Simulation summary

crystal, system, method, remark, result
the intermediate in the aqueous oxidation of the Si-Si bond of SiF3-SiH2BH3⁻ (a cluster model of boron-doped silicon) by HO2⁻, "3 further explicit waters, etchant at 1 mol/L, multistep oxidation; at this point: adduct", ωB97M-V/SMD//B3LYP-D4, continuum solvation is poor at so high a charge, Si–Si(leaving group) Wiberg bond index 0.88; IAO atomic charge at the Si centre 1.60 e; IAO partial charge of the leaving silicon atom 0.24 e; WBI of the newly formed Si–O bond 0.54
"the intermediate in the aqueous oxidation of the Si-Si bond of SiH(OH)-Si on an edge of a ten-atom cage cut from silicon and capped with H, as on a (100) face (a cluster model of silicon) by peracetic acid with HF", "3 further explicit waters, etchant at 1 mol/L, its parts already together, multistep oxidation; at this point: adduct", ωB97M-V/SMD//B3LYP-D4, -, Si–Si(leaving group) Wiberg bond index 0.88; IAO atomic charge at the Si centre 0.79 e; IAO partial charge of the leaving silicon atom -0.01 e
"second transition state of Si-Si bond rupture in SiF3-SiH2F, modelling silicon, by HF(aq)", "3 further explicit waters, etchant at 1 mol/L, associative path; at this point: Si-Si breaks and H transfer", ωB97M-V/SMD//B3LYP-D4, -, Si–Si(leaving group) Wiberg bond index 0.25; IAO atomic charge at the Si centre 1.97 e; IAO partial charge of the leaving silicon atom 0.47 e
intermediate in the aqueous cleavage of the Si-Si bond of SiH(SiH3)F-SiH3 (a cluster model of silicon) by OH⁻ with N(CH3)4⁺, "3 further explicit waters, etchant at 1 mol/L, its parts already together, associative path; at this point: adduct", ωB97M-V/SMD//B3LYP-D4, -, Si–Si(leaving group) Wiberg bond index 0.96; IAO atomic charge at the Si centre 0.72 e; IAO partial charge of the leaving silicon atom 0.35 e; WBI of the newly formed Si–O bond 0.65